ScZrTaO6 [P42nm] by r2SCAN+rVV10 -> E_f -3.58 eV atom⁻¹